Calculated properties

* amorphous InGaZnO4 (cooled at 3 K/ps), Ga atom (bonded to 4 O; 3.60 Å from the defect) at an O vacancy (charge 0; the missing O was bonded to 2 In, 1 Ga and 1 Zn; nearest metals Zn at 1.5 Å, In at 1.9 Å, Ga at 2.1 Å, In at 3.0 Å and Ga at 3.6 Å): HSE06 on r2SCAN geometries (remark: such values missed their lab check; a learned potential made the glass; includes a lasting rearrangement of the glass) gallium-71 quadrupolar coupling C_Q 20.3 MHz